r²SCAN shifted to the HSE06 gap gives Bi3O7P (space group C2/m) a refractive index at long wavelengths of 2.16, an electronic permittivity of 4.69, a refractive index at 589 nm of 2.23, a birefringence at long wavelengths of 0.066, a birefringence at 589 nm of 0.068 and a Abbe number of 24. r2SCAN meta-GGA predicts that BaCuInP2 (space group C2/m) has a hole mass (along b) of 0.23 m_e, a hole mass (normal to the ab plane) of 2.0 m_e and a hole mass (along a) of 4.2 m_e. r2SCAN meta-GGA gives the Zr-Pd-Pt compound Zr3Pd2Pt (space group P21/m) a states at the Fermi level per eV per atom of its element (Zr 4d) of 0.94, a states at the Fermi level per eV per atom of its element (Pd 4d) of 0.16 and a states at the Fermi level per eV per atom of its element (Pt 5d) of 0.14. r2SCAN meta-GGA gives the Ti-Rh-Ga compound Ti2RhGa (space group P4/mmm) a field gradient Vzz (Ga) of -3.55 ×10²¹ V/m², a field gradient's asymmetry (Ga) of 0.00, a quadrupole coupling size (Ga) of 14.7 MHz and a highest NQR line (Ga) of 7.35 MHz. r2SCAN meta-GGA predicts that the Sr-Ca-Zn compound SrCa2Zn3 (space group P4/mmm) has a states at the Fermi level of 0.68 per eV per atom. r2SCAN meta-GGA gives the Cu-Au-Ga compound CuAuGa (space group I4mm) a width of hyperbolic range of 0.00 eV and a mean interband ε2 from 800 to 2500 nm of 36. r2SCAN meta-GGA predicts that Hf4CNS2 (space group P-3m1) has a width of hyperbolic range of 0.00 eV and a mean interband ε2 from 800 to 2500 nm of 24. r2SCAN meta-GGA predicts that CaZrF6 (space group Cmme) has a distance to the next valence band of 0.05 eV.